Calculated properties

Compound & Space group & Theory & Mean force-constant self-term for Ho [N/m] & Mean force-constant self-term for Co [N/m] & Mean force-constant self-term for C [N/m] \\
\hline
HoCoC2 & Amm2 & DFT-r2SCAN & 149 & 250 & 353 \\